At the r²SCAN+rVV10 level, a rearranged form of bare β-Ga2O3(010), after replacing 2.9 O per nm² by S (1.37 nm² slab cell) shows a number of severed backbonds in the slab cell of 0.0. At the r²SCAN+rVV10 level, Ru(0001), with a quarter layer of O in hcp hollows (2×2), after adsorbing 15.9 Cl per nm² (1.01 nm² cell) (remark: a rebuilt layer, which a real surface needn't reach) shows a number of severed backbonds in the slab cell of 30.